Simulation summary

HSE06 ΔSCF on r²SCAN+rVV10 geometries run on In2O3(111) (bixbyite, clean surface), surface In atom (bonded to 5 O, and to O of the adsorbate; 1.3 Å below the adsorbate-free surface's top heavy atom; one of 2 alike) beside reacted MoO2Cl2 (split into ClMoO2 (on In and O) and Cl (on In)), coverage 0.56 per nm² (remark: its lab check passed, but had no case like this; other products may be lower) finished: core-level In 3d5/2 binding-energy shift (relative to the substrate's own line) = 0.11 eV
r²SCAN ΔSCF on r²SCAN+rVV10 geometries run on clean surface of InGaZnO4 in the amorphous phase, surface In atom (bonded to 4 O, and to Cl of the adsorbate; 1.0 Å below the adsorbate-free surface's top heavy atom) beside intact adsorbed InCl3, coverage 0.86 per nm² (remark: its lab check passed, but had no case like this; one small patch, and a learned potential made the glass) finished: core-level In 3d5/2 binding-energy shift (relative to the substrate's own line) = 0.05 eV, initial-state part of the In 3d5/2 shift (relative to the substrate's own line) = -0.06 eV, final-state (screening) part of the In 3d5/2 shift (relative to the substrate's own line) = 0.11 eV